First-principles data

Formula, Symmetry, System, Functional, Remark, Result
NiAl, #221, "Nb randomly substituted for Al, orientational average without atomic motion, starting from ferromagnetic order, defects on 24% of aluminum positions or 11.8 out of 100 sites in the crystal", PBEsol + Kubo-Greenwood, -, residual resistivity ρ_↑ of the spin channel parallel to the initial magnetic moments 230 micro-ohm cm; spin-down residual resistivity (spin antiparallel to the initial moments) 230 micro-ohm cm
Al, #225, "Co randomly substituted for Al, concentration of 12.0 per 100 lattice sites, magnetic moments initialized parallel, no lattice vibrations, isotropic average", PBEsol + Kubo-Greenwood, -, residual resistivity ρ_↑ of the spin channel parallel to the initial magnetic moments 84 micro-ohm cm; spin-down residual resistivity (spin antiparallel to the initial moments) 84 micro-ohm cm
Ti5Si3, #193, "random distribution of silicon vacancies, orientational average without atomic motion, starting from ferromagnetic order, defects on 17% of silicon positions or 6.2 out of 100 sites in the crystal", PBEsol + Kubo-Greenwood, "may be somewhat high, as the method gives the perfect crystal a resistivity too; the host has few or slow carriers, so it may be off severalfold; relaxed without spin", residual resistivity ρ_↑ of the spin channel parallel to the initial magnetic moments 280 micro-ohm cm; spin-down residual resistivity (spin antiparallel to the initial moments) 280 micro-ohm cm
Ni3Al, Pm-3m, "antisite disorder, long-range order parameter 0.00, where 1 is ordered and 0 random, begun with parallel moments, atoms at rest, averaged over directions", PBEsol + Kubo-Greenwood, "not checked against measurements; any ferromagnetism of this host is weak, and may not be real", residual resistivity ρ_↑ of the spin channel parallel to the initial magnetic moments 97 micro-ohm cm; spin-down residual resistivity (spin antiparallel to the initial moments) 110 micro-ohm cm
Co2Si, #62, "Co randomly substituted for Si, orientational average without atomic motion, starting from ferromagnetic order, defects on 9% of silicon positions or 3.1 out of 100 sites in the crystal", r²SCAN + Kubo-Greenwood on PBEsol geometries, "the extrapolation to zero broadening is over 20% unsure; may be somewhat high, as the method gives the perfect crystal a resistivity too; unreliable and perhaps mostly an artifact, as the method gives even the perfect crystal a sizable resistivity; the host has few or slow carriers, so it may be off severalfold; functionals differ widely on it; any ferromagnetism of this host is weak, and may not be real; this functional tends to overestimate metals' moments", residual resistivity ρ_↑ of the spin channel parallel to the initial magnetic moments 74 micro-ohm cm; spin-down residual resistivity (spin antiparallel to the initial moments) 250 micro-ohm cm
Ni72Al18C10 in amorphous form, -, "melt-quenched, ferromagnetic initial moments, static lattice", PBEsol + Kubo-Greenwood, this method missed its lab check on glasses; some light atoms bonded to each other; a learned potential made the glass, "ρ0 of the parallel-spin channel alone, relative to the starting moments 190 micro-ohm cm; residual resistivity of the spin channel antiparallel to the starting moments 190 micro-ohm cm"
MoSi2, #139, "Mo randomly substituted for Si, orientational average without atomic motion, starting from ferromagnetic order, defects on 5% of silicon positions or 3.2 out of 100 sites in the crystal", r²SCAN + Kubo-Greenwood on PBEsol geometries, "the true value may be far higher, owing to localization; the host has few or slow carriers, so it may be off severalfold; this functional tends to overestimate metals' moments; relaxed without spin", residual resistivity ρ_↑ of the spin channel parallel to the initial magnetic moments 840 micro-ohm cm; spin-down residual resistivity (spin antiparallel to the initial moments) 820 micro-ohm cm
Ni36Al24N40 in amorphous form, -, "melt-quenched, ferromagnetic initial moments, static lattice", r²SCAN + Kubo-Greenwood on PBEsol geometries, "the same calculation in PBEsol missed its lab check on glasses; the true value may be far higher, owing to localization; functionals differ widely on it; some moments ended antiparallel, which may not be the lowest order; some light atoms bonded to each other; its elements have begun to separate, so it may depend on the cell's size; not fully relaxed; this functional tends to overestimate metals' moments; a learned potential made the glass", "ρ0 of the parallel-spin channel alone, relative to the starting moments 1400 micro-ohm cm; residual resistivity of the spin channel antiparallel to the starting moments 1200 micro-ohm cm"